Calculated properties

formula	symmetry	theory	result
Cd2Mg2SeTe3	C2, No. 5	PBEsol	mean interatomic distance between tellurium and its 4 nearest neighbouring atoms 2.794 Å; mean interatomic distance between selenium and its 4 nearest neighbouring atoms 2.625 Å
Cd8Se5Te3	Cm, No. 8	PBE	mean interatomic distance between tellurium and its 4 nearest neighbouring atoms 2.843 Å; mean interatomic distance between selenium and its 4 nearest neighbouring atoms 2.700 Å
Mg4Cd4S4Te3Se	Imm2	PBEsol	mean interatomic distance between tellurium and its 4 nearest neighbouring atoms 2.747 Å
Ga2Li2Se3Te	Fmm2, No. 42	PBEsol	mean interatomic distance between tellurium and its 4 nearest neighbouring atoms 2.647 Å
Ag4Ga4S6SeTe	P1, No. 1	PBE	mean interatomic distance between tellurium and its 4 nearest neighbouring atoms 2.688 Å
Cd2HgMg2Se2Te3	C2, No. 5	r²SCAN	mean interatomic distance between tellurium and its 4 nearest neighbouring atoms 2.810 Å; mean interatomic distance between selenium and its 4 nearest neighbouring atoms 2.659 Å
Cd3HgSSeTe2	Cm, No. 8	PBEsol	mean interatomic distance between tellurium and its 4 nearest neighbouring atoms 2.784 Å; mean interatomic distance between selenium and its 4 nearest neighbouring atoms 2.665 Å